First-principles data

Task: estimate the r2SCAN+rVV10 result for Al₇Se₁₀ (R32).
Answer: electron effective mass 0.80 m0

Q: What does r2SCAN meta-GGA give for Pd₅Au₄Zn (P4/mmm)?
A: The DOS at the Fermi level is 0.40 per eV per atom.

Task: estimate the r2SCAN meta-GGA result for Tl₃TiOF₅ (P1).
Answer: EFG V_zz (Ti) -4.76 ×10²¹ V/m², electric field gradient asymmetry η at the titanium nucleus 0.32, magnitude of the Ti quadrupole coupling constant 28.4 MHz, maximum titanium nuclear quadrupole resonance (NQR) frequency 6.03 MHz, EFG V_zz (O) -2.22 ×10²¹ V/m² and electric field gradient asymmetry η at the oxygen nucleus 0.51

Q: What does r2SCAN meta-GGA give for zinc metasilicate (Ibam) (remark: elastically unstable)?
A: The elastic constant C11 is 112 GPa, the elastic constant C12 is 26.3 GPa, the elastic constant C13 is 25.7 GPa, the elastic constant C22 is 31.3 GPa, the elastic constant C23 is 28.0 GPa and the elastic constant C33 is 240 GPa.